First-principles data

We ran rev-vdW-DF2 on BiNbO₆Sn₂ (R3, rhombohedral) and found that its mean electron effective mass is 1.21 electron masses.
We ran LDA on AsO₈SbTa₂ (P1, triclinic) and found that its mean electron effective mass is 1.54 electron masses.
We ran LDA on GeSb₂Se₄ (R3m, rhombohedral) (remark: doubtful: the gap is so narrow that the bands may be inverted) and found that its mean electron effective mass is 0.16 electron masses.
When BaO₆ScSrTa (F-43m, cubic) is calculated with PBEsol, the mean electron effective mass is 0.54 electron masses.
When Al₄GaIn₂N₈Sc (Cm, monoclinic) is calculated with PBE, the mean electron effective mass is 0.23 electron masses.
We ran PBE+D3(BJ) on Bi₂InSbSe₆ (Cm, monoclinic) and found that its mean electron effective mass is 0.23 electron masses.
We ran r²SCAN on CdIn₄MgO₈ (F-43m, cubic) and found that its mean electron effective mass is 0.23 electron masses.
When Al4P2AsSb (Pmm2) is calculated with PBE, the mean electron effective mass is 0.28 electron masses.
When CaMg₂O₆W (P2₁/c, monoclinic) is calculated with r²SCAN, the mean electron effective mass is 1.06 electron masses.
We ran AM05+U on Al₂O₅Zr (Cmcm, orthorhombic) and found that its mean electron effective mass is 1.49 electron masses.
We ran PBEsol on SrCaC2O6 (R-3) and found that its mean electron effective mass is 1.62 electron masses.
When Zn10S6Te3Se (P1) is calculated with PBEsol, the mean electron effective mass is 0.13 electron masses.